Simulation summary

tetragonal lanthanum oxide chloride ((001) biaxial strain, ε = -1.5%) was studied in DFT-PBE, where its lowest optical-branch frequency at the BZ center (negative for an imaginary mode) equals 109.9 cm-1, its mean electronic dielectric constant ε$_{∞}$ equals 4.295, its polarization-averaged long-wavelength refractive index equals 2.072 and its optical birefringence (extraordinary minus ordinary) equals -0.065.
Within DFT-PBEsol, Ba2AlSbO6 [P4/mmm] is found to have a bulk modulus of 152 GPa.
niobium(IV) oxide [I4$_{1}$/a, No. 88] ((001) biaxial strain, ε = -0.75%) was studied in DFT-PBEsol, where its a-axis length equals 9.529 Å, its lattice constant c equals 6.028 Å, its density equals 6.063 g cm⁻³, its mean nearest-neighbour distance equals 1.944 Å, its d$_{min}$(Nb–first shell) equals 1.920 Å and its distance from Nb to its farthest first-shell neighbor equals 2.159 Å. Experiment gives unstrained NbO2 (tetragonal, I41/a) a density of 5.9 g/cm³ (theoretical density).
Within PET-MAD-S 1.6+D3(BJ) (machine-learned potential), CaPbF4 [P4/nmm] is found to have a lowest optical-branch frequency at the BZ center (negative for an imaginary mode) of -95.77 cm-1.
Within PET-OMAD-S (machine-learned potential), Heusler LiPd$_{2}$Ge is found to have a lowest optical-branch frequency at the BZ center (negative for an imaginary mode) of 132.5 cm-1.
Within DFT-PBE, InAlO$_{3}$ [R32, No. 155] ((10-10) biaxial strain, ε = -1.2%) is found to have a V/N of 10.8 Å3/atom.
MgCdHgSe$_{3}$ [P3m1, No. 156] (+1.6% (11-20) biaxial strain, out-of-plane dimension fixed) was studied in DFT (r2SCAN), where its electron band mass equals 0.07 m0.
Within MACE-MPA-0 (machine-learned potential), Ti$_{2}$Nb$_{3}$N$_{5}$ [R-3m, No. 166] (remark: without LO-TO splitting) is found to have a highest Γ-point phonon frequency of 531 cm-1.